First-principles data

Compound	Symmetry	Case	Functional	Remark	Result
ZrSi$_2$	Cmcm	vacancy-mediated migration of calcium, on Si's site, paired with a vacancy of Si, axes c < a < b	r²SCAN	not checked against measurements; activation energies built on it missed their lab check	migration barrier (along [100]) 1.75 eV; upper bound on the migration barrier (within the (010) plane) 1.81 eV; upper bound on the migration barrier (in all three dimensions) 2.79 eV; top of the highest hop in which the guest moves (above the lowest guest-vacancy pair) 1.75 eV
diffusion of the Mo vacancy along the coincidence interface of tetragonal MoSi2(110) with N-terminated TiN(111)	-	matched at 4:9 surface cells, rotated by 0.1°, TiN strained by 0.9% and 0.6%	GGA-PBEsol	the same calculation in r2SCAN missed its lab check; an idealized interface; not relaxed in its magnetic state	migration barrier (along [-111]) 1.97 eV; migration barrier (in the plane, perpendicular to [-111]) 1.97 eV; migration barrier in the easiest direction minus the bulk's -3.66 eV; migration barrier in the easiest direction minus the bulk's, plus the segregation energy -6.14 eV
TiSi	Pnma	vacancy-mediated migration of cobalt, on Si's site, paired with a vacancy of Si, axes b < c < a	PBEsol on r²SCAN geometries	not checked against measurements; activation energies built on it missed their lab check	migration barrier (along [010]) 2.79 eV; upper bound on the migration barrier (in all three dimensions) 2.95 eV; top of the highest hop in which the guest moves (above the lowest guest-vacancy pair) 1.10 eV
NbN	P$\bar{6}$m2	In$_\text{i}$ migration	RPBE on r²SCAN geometries	not checked against measurements	migration barrier (in all three dimensions) 2.83 eV; solution energy at the highest saddle (against bulk In) 16.33 eV
Ta$_2$C	P$\bar{3}$m1	Ti$_\text{i}$ migration	PBEsol on r²SCAN geometries	not checked against measurements; a lower, disordered structure isn't counted	migration barrier (within the (001) plane) 2.23 eV; upper bound on the migration barrier (in all three dimensions) 3.06 eV; solution energy at the highest saddle (against bulk Ti) 8.80 eV
TiB$_2$	P6/mmm	vacancy-mediated migration of cadmium, on Ti's site, paired with a vacancy of Ti	RPBE on r²SCAN geometries	not checked against measurements; activation energies built on it missed their lab check	migration barrier (within the (001) plane) 5.20 eV; upper bound on the migration barrier (in all three dimensions) 8.32 eV; top of the highest hop in which the guest moves (above the lowest guest-vacancy pair) 1.07 eV
MoP	P$\bar{6}$m2	vacancy-mediated migration of manganese, on P's site, paired with a vacancy of P	RPBE on r²SCAN geometries	not checked against measurements; an upper bound; activation energies built on it missed their lab check	migration barrier (within the (001) plane) 1.70 eV; upper bound on the migration barrier (in all three dimensions) 3.28 eV; top of the highest hop in which the guest moves (above the lowest guest-vacancy pair) 0.71 eV
diffusion of the pair of substitutional Nb and a vacancy on Al sites along the Σ5 (310)[001] symmetric tilt grain boundary in CsCl-type IrAl	-	-	RPBE	not checked against measurements	migration barrier (along [001]) 2.55 eV; migration barrier (along [1-30]) 4.67 eV; migration barrier in the easiest direction minus the bulk's -0.94 eV; migration barrier in the easiest direction minus the bulk's, plus the segregation energy -2.21 eV
cubic Sc$_2$O$_3$	Ia$\bar{3}$	hafnium–vacancy pair moving on the scandium sublattice, path: the lowest for long-range travel, charge -2	HSE	not checked against measurements	migration barrier 3.28 eV; migration volume (positive if pressure raises the barrier) -2.7 Å³; slope of the migration barrier with tensile biaxial strain in the (001) plane (minimum over orientations) -123 meV/%; slope of the migration barrier with tensile biaxial strain in the (001) plane (maximum over orientations) 160 meV/%; slope of the migration barrier with tensile strain under uniaxial stress along [110] (minimum over orientations) -95 meV/%; slope of the migration barrier with tensile strain under uniaxial stress along [110] (maximum over orientations) 131 meV/%
ScAl	Pm$\bar{3}$m	vacancy-mediated migration of silicon, starting from Si on Sc's site and a vacancy of Sc, whose lowest pair has Si moved to Al's site	optB86b-vdW on r²SCAN geometries	not checked against measurements; the whole cell distorts, so it may depend on the cell's size; activation energies built on it missed their lab check	migration barrier (in all three dimensions) 1.27 eV; top of the highest hop in which the guest moves (above the lowest guest-vacancy pair) 1.42 eV
CoSi$_2$	Fm$\bar{3}$m	vacancy-mediated migration of bismuth, on Si's site, paired with a vacancy of Si	PBEsol on r²SCAN geometries	not checked against measurements; activation energies built on it missed their lab check	migration barrier (in all three dimensions) 1.89 eV; top of the highest hop in which the guest moves (above the lowest guest-vacancy pair) 1.89 eV
diffusion of the N self-interstitial in bulk rock-salt TiN	-	-	r²SCAN	not checked against measurements	migration barrier 0.64 eV
Pd2Si	P-62m	Fe migration by the vacancy mechanism, on Pd's site, paired with a vacancy of Pd	RPBE on r²SCAN geometries	not checked against measurements; a lower path may be missing; activation energies built on it missed their lab check	migration barrier (within the (001) plane) 0.84 eV; upper bound on the migration barrier (in all three dimensions) 0.84 eV; top of the highest hop in which the guest moves (above the lowest guest-vacancy pair) 0.84 eV
RuAl	Pm$\bar{3}$m	vacancy-mediated migration of zirconium, on Al's site, paired with a vacancy of Al	PBEsol on r²SCAN geometries	not checked against measurements; a structure wasn't relaxed in its final electronic state; an upper bound; activation energies built on it missed their lab check	migration barrier (in all three dimensions) 3.31 eV; top of the highest hop in which the guest moves (above the lowest guest-vacancy pair) 3.17 eV
diffusion of the Ir vacancy along the coincidence interface of IrAl(110) with O-terminated α-quartz SiO2(0001)	-	matched at 10:6 surface cells, rotated by 0°, SiO2 strained by 1.4% and -0.6%	r²SCAN	this method missed its lab check; an idealized interface	migration barrier (along [001]) 3.66 eV; migration barrier (along [1-10]) 3.00 eV; migration barrier in the easiest direction minus the bulk's -1.78 eV; migration barrier in the easiest direction minus the bulk's, plus the segregation energy -2.09 eV
diffusion of the O vacancy along the (100) twin boundary in monoclinic HfO2	-	charge 0	GGA-PBEsol	the same calculation in r2SCAN missed its lab check; not relaxed in its magnetic state	migration barrier (along [001]) 1.63 eV; migration barrier in the easiest direction minus the bulk's -0.15 eV; migration barrier in the easiest direction minus the bulk's, plus the segregation energy -0.13 eV
NiAl	Pm$\bar{3}$m	vacancy-mediated migration of iridium, starting from Ir on Al's site and a vacancy of Al, whose lowest pair has Ir moved to Ni's site	r²SCAN	not checked against measurements; a lower, disordered structure isn't counted; an upper bound; activation energies built on it missed their lab check	migration barrier (in all three dimensions) 2.35 eV; top of the highest hop in which the guest moves (above the lowest guest-vacancy pair) 1.29 eV
OsAl	Pm$\bar{3}$m	vacancy-mediated migration of silicon, starting from Si on Os's site and a vacancy of Os, whose lowest pair has Si moved to Al's site	optB86b-vdW on r²SCAN geometries	not checked against measurements; an upper bound; activation energies built on it missed their lab check	migration barrier (in all three dimensions) 2.47 eV; top of the highest hop in which the guest moves (above the lowest guest-vacancy pair) 1.52 eV
ZrB$_2$	P6/mmm	Ta$_\text{i}$ migration	optB86b-vdW on r²SCAN geometries	not checked against measurements	migration barrier (within the (001) plane) 1.69 eV; upper bound on the migration barrier (in all three dimensions) 2.07 eV
Ag	-	vanadium–vacancy pair moving on the silver sublattice, path: the lowest for long-range travel	RPBE	-	migration barrier 0.76 eV
MoN	Pnma	Be$_\text{i}$ migration, axes b < c < a	optB86b-vdW on r²SCAN geometries	not checked against measurements; the perfect host can distort, which makes this less sure	migration barrier (within the (100) plane) 3.06 eV; upper bound on the migration barrier (in all three dimensions) 3.61 eV; solution energy at the highest saddle (against bulk Be) 5.01 eV
alpha-quartz GeO$_2$	P3$_1$21	Cl$_\text{i}$ migration, path: the lowest for long-range travel along one line, charge +1	HSE	not checked against measurements	migration barrier 0.81 eV; migration volume (positive if pressure raises the barrier) 11.3 Å³; slope of the migration barrier with tensile biaxial strain in the (001) plane -46 meV/%; slope of the migration barrier with tensile strain under uniaxial stress along [100] (minimum over orientations) -52 meV/%; slope of the migration barrier with tensile strain under uniaxial stress along [100] (maximum over orientations) 5 meV/%
Ta	Im$\bar{3}$m	Fe$_\text{i}$ migration	optB86b-vdW on r²SCAN geometries	not checked against measurements; activation energies built on it missed their lab check	migration barrier (in all three dimensions) 0.11 eV
NiSi$_2$	Fm$\bar{3}$m	Mo$_\text{i}$ migration	RPBE on r²SCAN geometries	not checked against measurements; a lower path may be missing	migration barrier (in all three dimensions) 4.95 eV; solution energy at the highest saddle (against bulk Mo) 4.98 eV